DFT results

rVV10 run on ScBN2 (space group No. 187) finished: volume per atom = 15 Å3/atom
rVV10 run on PbGeCTe (space group No. 160) (remark: doubtful) finished: volume per atom = 28 Å3/atom
PET-OMat-S (machine-learned potential) run on W2MoS6O3 (space group No. 65) finished: volume per atom = 23 Å3/atom
CHGNet 0.3.0 (machine-learned potential) run on CdZnW2O8 (space group No. 3), [010] axis strained uniaxially by +3% finished: volume per atom = 13 Å3/atom